Computed values

[r2SCAN meta-GGA] garnet Li₃Lu₃Te₂O₁₂, (100) facet (remark: may be polar): surface energy per unit area = 1.69 J m⁻²
[r2SCAN meta-GGA] HgZnGeS4 (space group I-4), (102) surface: surface energy per unit area = 0.51 J m⁻²
[r2SCAN meta-GGA] Ca₂Cu₃Zn₁₄ (space group R3̄m, rhombohedral), (011̄1) facet: surface energy per unit area = 1.19 J m⁻²
[r²SCAN+U] Bi2MnHfO6 (space group R3), (10-14) surface: surface energy per unit area = 0.78 J m⁻²